First-principles data

r2SCAN+rVV10 predicts that the reaction Ge-Ge + HCl → Ge-Cl + H-Ge of one molecule with one Ge-Ge bond in amorphous GeSe (at one 2.6 Å bond picked for a low transition state, with the attacked Ge bonded to 3 Se and 1 Ge, and the leaving Ge to 2 Se and 1 Ge at angles of 92° and 93° to the bond, at the transition state) (remark: a learned potential made the glass; the highest of 2 saddles; the attacked bond doesn't fully break) has a net Bader charge of the germanium atom under attack of 0.71 e, a Bader charge on the leaving Ge atom of 0.70 e, an AIM charge on the chlorine atom from the reactant molecule of -0.58 e and a partial charge (Bader) on the transferred H of 0.04 e.
r2SCAN+rVV10 gives the reaction Ge-Se + H2 → Ge-H + H-Se of one molecule with one Ge-Se bond in GeSe2 in non-crystalline form (local environment of one typical 2.37 Å bond before the molecule approaches: 4 Se around the attacked Ge, 2 Ge around the departing Se, with a 98° bond angle at the latter) (remark: a learned potential made the glass) a net Bader charge of the germanium atom under attack of 0.99 e and a Bader charge on the leaving Se atom of -0.49 e.